Ga₃InSe₂S₂ (No. 156)
functional: optB86b-vdW
conduction-band effective mass: 0.13 m_e

magnesium metavanadate (No. 12)
functional: GLLB-SC
remark: doubtful
conduction-band effective mass: 3.50 m_e

Al3GaO6 (Cm)
functional: LDA
conduction-band effective mass: 0.36 m_e

HfTiPb₂O₆ (No. 25)
functional: r2SCAN
remark: doubtful
conduction-band effective mass: 1.26 m_e